{"compound": "TaHf4VC6", "space_group": "P1", "system": "neutral Va_{C} (next to 4 Hf and 2 V), 36 atoms per supercell", "method": "r²SCAN", "D(E) averaged from about 0.4 eV below to about 0.4 eV above EF [states/eV per atom]": 0.259}
{"compound": "AgGa2Se4", "space_group": "P-42m", "system": "Mn substituting for Ag, 1 in 4", "method": "r²SCAN+rVV10", "D(E) averaged from about 0.4 eV below to about 0.4 eV above EF [states/eV per atom]": 0.368, "spin polarization near EF [%]": 16.07, "total spin magnetic moment of the cell [Bohr magnetons]": 3.864, "largest local magnetic moment (spin contribution) [Bohr magnetons]": 4.268}
{"compound": "Ti3VSi8", "space_group": "C2", "system": "Al substituting for Si (site 5 of 6), 1 in 24", "method": "PBEsol", "D(E) averaged from about 0.4 eV below to about 0.4 eV above EF [states/eV per atom]": 0.363}
{"compound": "CuCa2O3", "space_group": "Immm", "system": "Te_{Cu}, on 1 of 5 sublattice sites", "method": "PBEsol", "D(E) averaged from about 0.4 eV below to about 0.4 eV above EF [states/eV per atom]": 0.149}
{"compound": "Bi2Pd4Sr3Sb2", "space_group": "P-3m1", "method": "MS1", "D(E) averaged from about 0.4 eV below to about 0.4 eV above EF [states/eV per atom]": 0.333}
{"compound": "V3Ta2Hf2C7", "space_group": "R-3m", "method": "rMS-RPBEl", "D(E) averaged from about 0.4 eV below to about 0.4 eV above EF [states/eV per atom]": 0.412}
{"compound": "MoTa3S7Se", "space_group": "R3m", "system": "neutral Mo_{i}, 36 atoms per supercell", "method": "HSEsol", "remark": "doubtful: the cells may differ in a second way, such as a distortion that only some of them made, so their differences needn't come from the stated change", "D(E) averaged from about 0.4 eV below to about 0.4 eV above EF [states/eV per atom]": 0.451}
{"compound": "ZrBe2", "space_group": "Cmmm", "method": "optB86b-vdW", "D(E) averaged from about 0.4 eV below to about 0.4 eV above EF [states/eV per atom]": 0.724}
{"compound": "Hf2GeSb", "space_group": "P6_3/mmc", "system": "neutral Sb_{Ge}, 32 atoms per supercell", "method": "HSE06", "D(E) averaged from about 0.4 eV below to about 0.4 eV above EF [states/eV per atom]": 0.375}
{"compound": "Ni8Zr3Mg", "space_group": "Cm", "system": "neutral Mg_{Ni} (site 4 of 4), 36 atoms per supercell", "method": "TM", "D(E) averaged from about 0.4 eV below to about 0.4 eV above EF [states/eV per atom]": 0.777}
{"compound": "AlPd3PtNi3", "space_group": "C2/c", "method": "HSEsol", "remark": "doubtful", "D(E) averaged from about 0.4 eV below to about 0.4 eV above EF [states/eV per atom]": 0.307}
{"compound": "SrLa3Rh8", "space_group": "R3m", "system": "neutral Rh vacancy (site 1 of 4), 36-atom cell", "method": "r²SCAN", "D(E) averaged from about 0.4 eV below to about 0.4 eV above EF [states/eV per atom]": 0.694}
{"compound": "InAu12Mg3", "space_group": "P4/mmm", "system": "Cd_{Au} (site 4 of 5), on 1 of 24 sublattice sites", "method": "SCAN+rVV10", "D(E) averaged from about 0.4 eV below to about 0.4 eV above EF [states/eV per atom]": 0.318}
{"compound": "Ti2Pt2NiCuAl2", "space_group": "P-4m2", "system": "Ga substituting for Cu, 1 in 4", "method": "optB88-vdW", "D(E) averaged from about 0.4 eV below to about 0.4 eV above EF [states/eV per atom]": 0.592}
{"compound": "ordered Hf0.5Ti0.5NiSi", "space_group": "Pmn2_1", "system": "neutral Vac_{Ni} (12-fold site), 24 atoms per supercell", "method": "SOGGA", "D(E) averaged from about 0.4 eV below to about 0.4 eV above EF [states/eV per atom]": 0.565}
{"compound": "InPd4Sr2As3", "space_group": "C222", "system": "Na_{Sr}, on 1 of 6 sublattice sites", "method": "HSE06", "D(E) averaged from about 0.4 eV below to about 0.4 eV above EF [states/eV per atom]": 0.417}